Compound  Symmetry  System  Method  Remark  Zr-rich equilibrium activation enthalpy of interstitial diffusion, with its most stable site as the zero of energy [eV]  B-rich equilibrium activation enthalpy of interstitial diffusion, with its most stable site as the zero of energy [eV]
zirconium boride  No. 191  Mo in solid solution, rich conditions defined by equilibrium with the elemental solids or by vacancy formation energies falling to zero, other intermetallic or compound phases disregarded  r²SCAN  not checked against measurements; may not be converged with the cell's size; this route is in doubt  11.25  14.45